Formula & Case & Method & Remark & ⟨ICOHP⟩ of F–Ru bonds, added F bound to 2 Ru [eV] & Mean ICOBI per F–Ru bond, added F with 2 Ru neighbors \\
\hline
clean Ru(0001) surface after uptake of 23.8 F atoms/nm² & lateral cell area of 0.76 nm² & r²SCAN+rVV10 & a rebuilt layer, which a real surface needn't reach; from a provisional projection & -2.36 & 0.27 \\